Simulation summary

sulfur impurity diffusion along the Σ7 [-111](321) STGB of FCC rhodium by GGA-PBEsol (remark: the same calculation in r2SCAN missed its lab check) -> migration barrier of the pair of substitutional S and a vacancy on Rh sites (along [-111]) 1.06 eV, migration barrier of the pair of substitutional S and a vacancy on Rh sites (along [1-45]) 1.46 eV, migration barrier of the S interstitial or interstitialcy (along [-111]) 1.53 eV, migration barrier of the S interstitial or interstitialcy (along [1-45]) 2.04 eV